First-principles data

rev-vdW-DF2 run on pristine (111) facet of Pt, ordered monolayer of the alcohol C18H38O (R-OH → RO* + ½ H2, R = octadecyl), 3.75 molecules/nm², 1 per cell (remark: not checked against measurements) finished: reaction energy per molecule (from the uncoated surface and the gas, negative if favourable) = -1.16 eV, reaction energy per area (from the uncoated surface and the gas, negative if favourable) = -4.4 eV/nm², work function of the uncoated surface = 5.99 eV
BEEF-vdW on rev-vdW-DF2 geometries run on bare rutile SnO2(110), ordered monolayer of the thiol C6H6S (R-SH → RS* + H*, R = phenyl, H* on a surface anion), 2.33 molecules/nm², 1 per cell (remark: not checked against measurements; sensitive to the slab's thickness) finished: reaction energy per molecule (from the uncoated surface and the gas, negative if favourable) = -1.88 eV
BEEF-vdW on rev-vdW-DF2 geometries run on bare ZnO(10-10) in the wurtzite structure, ordered monolayer of the phosphonic acid C12H24F3O3P (R-PO(OH)2 → RPO3H* + H*, R = 12,12,12-trifluorododecyl, H* on a surface anion), 2.39 molecules/nm², 2 per cell (remark: not checked against measurements; protons moved, so the layer isn't quite the equation's product) finished: reaction energy per molecule (from the uncoated surface and the gas, negative if favourable) = -3.78 eV
optB88-vdW on rev-vdW-DF2 geometries run on pristine GaN(10-10), ordered monolayer of the carboxylic acid C5H10O2 (R-COOH → RCOO* + H*, R = butyl, H* on a surface anion), 3.04 molecules/nm², 1 per cell (remark: not checked against measurements) finished: reaction energy per molecule (from the uncoated surface and the gas, negative if favourable) = -3.97 eV
optB88-vdW on rev-vdW-DF2 geometries run on pristine (111) facet of Ir, ordered monolayer of the phosphonic acid C12H11O3P (R-PO(OH)2 → RPO3H* + ½ H2, R = biphenyl-4-yl), 5.24 molecules/nm², 2 per cell (remark: not checked against measurements; a thicker slab probably binds a little more strongly) finished: reaction energy per molecule (from the uncoated surface and the gas, negative if favourable) = -2.10 eV